First-principles data

HSE predicts that an In2ZrF6(010) slab (No. 12) (15.5 Å film) has an EA of 3.06 eV.
HISS+SOC predicts that a RbKBi2O4(100) slab (No. 5) (16.3 Å film) has an EA of 2.74 eV.
r²SCAN gives a sheet of WMoTe3Se (remark: doubtful) an EA of 3.71 eV.
rVV10 predicts that a sheet of NpI3 (No. 63) (3 layers) has an EA of 4.57 eV.
r²SCAN predicts that a Rb2RuCl5Br(100) slab (No. 107) (3.5 Å film) has an EA of 5.47 eV.
MS-PBEl gives a sheet of AuPS2 (No. 6) (1 layer) (remark: doubtful) an EA of 3.67 eV.
r²SCAN gives a Gd2S3-type Sc2O3(100) slab (No. 62) (11.2 Å film) an EA of 3.80 eV.
HSE gives the (110) surface of LiSb3O4Cl2 (Amm2) (7.5 Å film) an EA of 3.02 eV.
r²SCAN predicts that a MgZnSSe(11-20) slab (No. 160) (4.0 Å film) has an EA of 2.99 eV.
HISS predicts that the (100) surface of LaAgOSe (P4/nmm) (6.1 Å film) has an EA of 2.53 eV.
HSE12 gives a Mg3Pb4Se7(100) slab (No. 12) (8.3 Å film) an EA of 4.11 eV.
SCAN gives a sheet of HfSe2 (No. 166) (2 layers) an EA of 5.03 eV.
LDA predicts that a CsNaPo(100) slab (No. 129) (13.4 Å film) has an EA of 2.32 eV.
optB88-vdW predicts that a sheet of AlCl3 (No. 148) (3 layers) has an EA of 2.64 eV.
GGA-PBEsol gives a Rb2MgClBr3(100) slab (No. 71) (5.0 Å film) an EA of 2.07 eV.
HSE gives the (100) surface of BaCuSeF (P4/nmm) (4.2 Å film) an EA of 2.37 eV.
SCAN predicts that a LiRhS2(10-10) slab (No. 164) (9.3 Å film) has an EA of 5.31 eV.
LDA gives a Na2MgSnSe4(100) slab (No. 82) (6.9 Å film) an EA of 3.97 eV.
HSE predicts that a (111) film of Fr2PtI6 (about 13 Å thick (on the ordered crystal's own axes), with Rb for the outermost Fr) has an EA of 4.60 eV.
r²SCAN predicts that a ZnReF6(11-20) slab (No. 148) (5.2 Å film) has an EA of 4.20 eV.
HSE gives an Al6PAs5(100) slab (No. 5) (6.0 Å film) an EA of 4.90 eV.
HSE gives an InGaP2(11-20) slab (No. 166) (8.0 Å film) an EA of 3.85 eV.
HSEsol gives a neutral Y vacancy defect in a sheet of YHSe2 (32-atom cell) (remark: doubtful) an EA of 5.07 eV.
HSE predicts that a LiSnS2(10-10) slab (No. 166) (4.3 Å film) (remark: doubtful: a label or description may not fit the structure that was computed) has an EA of 4.41 eV.
HSE06+D3 gives a sheet of Hf2ZrS3Se3 (No. 157) (3 layers) (remark: doubtful) an EA of 5.05 eV.
HLE16 gives a Sc3NO3(010) slab (No. 11) (7.8 Å film) an EA of 4.08 eV.
rVV10 gives a sheet of Sb2AsS2 (No. 12) (3 layers) an EA of 3.98 eV.
r²SCAN predicts that a neutral Sc vacancy in a sheet of ScBiTe3 (35-atom cell) (remark: doubtful) has an EA of 5.80 eV.
GGA-PBEsol predicts that a La2Ni2AsP(11-20) slab (No. 187) (6.1 Å film) has an EA of 3.35 eV.
r²SCAN+D3(BJ)-ATM gives a BaAgBi(100) slab (No. 129) (5.0 Å film) an EA of 2.52 eV.
HSEsol gives a Cs2Zn2STe2(010) slab (No. 12) (11.0 Å film) an EA of 2.19 eV.
LDA gives a KTiPSe5(110) slab (No. 12) (13.5 Å film) an EA of 4.73 eV.